Calculated properties

formula, symmetry, functional, result
Li5Ni4FeO10, C2/m, r²SCAN+U, hole mass (along a) 0.63 m_e; hole mass (along b) 2.7 m_e
Mg2Ir2In, Immm, r2SCAN meta-GGA, states at the Fermi level 0.32 per eV per atom